Computed values

WMo2Ge3Si3 in Cm, neutral V_Mo center (next to 6 Ge and 4 Si), 27-atom cell, from the pure elements by MS1 (remark: doubtful: it includes the strain energy of another functional's geometry) → formation enthalpy 3.05 eV
SrCa5Ag6 in P2/m, neutral Ca vacancy (site 2 of 3), 24-atom cell, from the pure elements by MACE-MPA-0 (machine-learned potential) → formation enthalpy 1.10 eV
MgZn5S5Te in P3m1, neutral V_S center (site 1 of 5), 48-atom cell, from the pure elements by DFT-LDA (remark: doubtful: it includes the strain energy of another functional's geometry) → formation enthalpy 4.59 eV
Ca2AuAg in Fm-3m, neutral V_Ag center, 32-atom cell, from the pure elements by DFT (PBEsol) → formation enthalpy 0.52 eV
Si3CGe2 in C2221, neutral Si vacancy (next to 1 C), 24-atom cell, from the pure elements by r2SCAN meta-GGA → formation enthalpy 2.48 eV
Ta2PdSe6 in C2/m, neutral Ta_Pd center, 45-atom cell, from the pure elements by vdW-DF-C09 (remark: doubtful: it includes the strain energy of another functional's geometry) → formation enthalpy 0.51 eV
Sb10Se3 in R-3m, neutral V_Se center (3-fold site), 52-atom cell, Sb-rich by PET-OMat-S (machine-learned potential) (remark: doubtful: it includes the strain energy of another functional's geometry) → formation enthalpy 1.19 eV
MgTiTa2O8 in C2, neutral V_Ta center (6-fold site), 24-atom cell, from the pure elements by SCAN+rVV10 (remark: doubtful: it includes the strain energy of another functional's geometry) → formation enthalpy 16.54 eV
Nb4AlB in P4/mcc, neutral N_i center, 24-atom cell, from the pure elements by rSCAN (remark: doubtful: it includes the strain energy of another functional's geometry) → formation enthalpy -1.10 eV
Nb2WMo in F-43m, neutral Nb vacancy (next to 4 Nb and 4 W), 32-atom cell, from the pure elements by r2SCAN meta-GGA → formation enthalpy 3.49 eV
MgFeCr3AlO8 in R3m, neutral H_i center, 28-atom cell, from the pure elements by DFT (PBEsol) (remark: not the ground state) → formation enthalpy 1.24 eV
Ti2Mo2C3 in R-3m, neutral V_Ti center, 28-atom cell, from the pure elements by r2SCAN meta-GGA → formation enthalpy 7.34 eV
LaPdMnGe2 in I-4m2, neutral V_Pd center, 25-atom cell, from the pure elements by BEEF-vdW (remark: doubtful: it includes the strain energy of another functional's geometry) → formation enthalpy 1.78 eV
ScMnGe in P31m, neutral V_Sc center, 27-atom cell, from the pure elements by r2SCAN meta-GGA → formation enthalpy 3.51 eV
Mg3Cd3S5Te in Cm, neutral Mg-on-Cd antisite (site 3 of 3), 36-atom cell, from the pure elements by DFT-LDA (remark: doubtful: it includes the strain energy of another functional's geometry) → formation enthalpy -1.58 eV
ZnIn2TiO6 in R3, neutral V_O center (3-fold site), 40-atom cell, from the pure elements by r²SCAN+D3(BJ)-ATM → formation enthalpy 4.90 eV
Na2LiIrCl6 in R3, neutral V_Li center, 40-atom cell, from the pure elements by DFT (PBEsol) → formation enthalpy 3.37 eV
AgTlVF6 in F-43m, neutral Va_V center, 36-atom cell, from the pure elements by r2SCAN meta-GGA → formation enthalpy 9.04 eV
RhPt4Al5 in P4/m, neutral N_i center, 30-atom cell, from the pure elements by SOGGA (remark: doubtful: it includes the strain energy of another functional's geometry) → formation enthalpy 0.95 eV
YSc2In3N6 in Pmm2, neutral Sc_In center (site 3 of 3), 24-atom cell, from the pure elements by N12 → formation enthalpy -3.98 eV
ordered Hg0.5Zn0.5Se0.25Te0.75 in P3m1, neutral V_Zn center (site 2 of 2), 32-atom cell, from the pure elements by r2SCAN meta-GGA → formation enthalpy 2.38 eV
CaYSeS in R3m, neutral V_Se center, 28-atom cell, from the pure elements by vdW-DF2 (remark: doubtful: it includes the strain energy of another functional's geometry) → formation enthalpy 4.15 eV
Ba3Ti2PbO9 in P-3m1, neutral V_Ba center (site 2 of 2), 30-atom cell, from the pure elements by r2SCAN meta-GGA → formation enthalpy 9.79 eV
Pd5Cu4 in I4/mmm, neutral Cu_Pd center (next to 6 Cu and 6 Pd), 27-atom cell, Cu-rich by HSE06 hybrid DFT (remark: doubtful: it includes the strain energy of another functional's geometry) → formation enthalpy -0.48 eV